monoclinic HfO2 (P21/c), C on O's site next to C on O's site by HSE06 hybrid DFT (remark: C_O–C_O(+4) has rearranged away from the named sites; a level of C_O–C_O may be missing) → binding energy (positive if they attract) (C_O(+1) + C_O(+3) → C_O–C_O(+4)) 4.28 eV